DFT results

Within r2SCAN, KCuSiC in No. 99 is found to have an electron effective mass m* of 0.37 mₑ.

Within HSE06+D3, a sheet of PbZnSeTe in P3m1 (2 layers) is found to have an electron effective mass m* of 0.13 mₑ.

Within TPSS, RbMgP in No. 129 is found to have an electron effective mass m* of 0.20 mₑ.

Ga2Ge2TeS in No. 10 was studied in TASK, where its electron effective mass m* equals 0.16 mₑ.

Bi2Sb2S3Se3 in No. 26 was studied in HSE06+D3(BJ), where its electron effective mass m* equals 0.40 mₑ.

InGeS3 in No. 12 was studied in HSE06+D3(BJ), where its electron effective mass m* equals 0.31 mₑ.

Within HISS+SOC, AsNbO4 in No. 2 is found to have an electron effective mass m* of 2.15 mₑ.

Ba2As5P in Cm was studied in TPSS, where its electron effective mass m* equals 0.35 mₑ.

Within PBEsol, Ca4SiGeO8 in No. 65 is found to have an electron effective mass m* of 0.47 mₑ.

Within PBEsol, Na2LiRhH6 in No. 225 is found to have an electron effective mass m* of 0.68 mₑ.

Within r2SCAN+D4+SOC, CsHg2GaTe4 in I222 is found to have an electron effective mass m* of 0.26 mₑ.

Within rev-vdW-DF2, TlCdSbBr6 in No. 149 is found to have an electron effective mass m* of 1.09 mₑ.